DFT results

When reacted XeF2 (split into Xe (with no bond to the surface) and 2 × F (on Ta)) on bare Ta(110) slab (surface coverage 0.81 nm⁻²) is calculated with r2SCAN on r2SCAN+rVV10 geometries (remark: other products may be lower), the work function with the adsorbate is 4.51 eV. When reacted SiH3(OH) (split into H3OSi (on Cu) and H (on Cu)) on bare Cu(111) (coverage 1.14 per nm²) is calculated with r2SCAN on r2SCAN+rVV10 geometries (remark: other products may be lower), the work function with the adsorbate is 5.05 eV. We ran r2SCAN on r2SCAN+rVV10 geometries on reacted PCl3 (split into P (on Co) and 3 × Cl (on Co)) on bare Co(0001) slab (surface coverage 1.19 nm⁻²) (remark: other products may be lower) and found that its work function with the adsorbate is 5.23 eV. We ran r2SCAN on r2SCAN+rVV10 geometries on intact adsorbed AlCl3 on bare W(110) slab (surface coverage 0.88 nm⁻²) (remark: at best metastable, as a reacted form is lower) and found that its work function with the adsorbate is 5.24 eV. We ran r2SCAN on r2SCAN+rVV10 geometries on intact adsorbed Hf(OiPr)4 on bare Mo(110) (coverage 0.65 per nm²) and found that its work function with the adsorbate is 3.36 eV. When intact adsorbed HNEt2 on bare Rh(111) slab (surface coverage 1.01 nm⁻²) is calculated with r2SCAN on r2SCAN+rVV10 geometries, the work function with the adsorbate is 3.84 eV. We ran r2SCAN on r2SCAN+rVV10 geometries on intact adsorbed Ru(acac)3 on bare Ru(0001) slab (surface coverage 0.63 nm⁻²) (remark: partly dissociated, with a bond stretched by over 18%) and found that its work function with the adsorbate is 3.54 eV.